Computed values

1. O vacancy near the interface of monoclinic HfO2(001) on amorphous SiO2, at a depth of 4.6 Å in amorphous SiO2 from interface 2, 2-fold coordinated by Si: DFT-HSE06 (remark: one site in one model; a metastable level; this method missed its lab check) ε(+1/0) − E_VBM (monoclinic HfO2) 1.10 eV, depth of the (+1/0) transition level below the m-HfO2 conduction-band edge 4.59 eV, trap energy ET − EV for the +1/0 transition, with respect to the a-SiO2 valence band 1.70 eV, (+1/0) charge transition level below the CBM of amorphous SiO2 5.77 eV